First-principles data

1. clean (001) surface of GaAs in the c(4×4)β structure, reaction GeH4(g) → GeH3* + H* (dissociative adsorption) at the two atoms of one dimer (bare As and bare As), the dimer is the middle one of its block, 1.28 nm² cell: r2SCAN+rVV10 d(Ge–As) at the TS (bond formed) 2.62 angstrom, d(H–As) at the TS (bond formed) 1.76 angstrom, transition-state interatomic distance of the Ge–H bond broken in the reaction 2.05 angstrom, ν$_{i}$(TS), lower bound 403 cm-1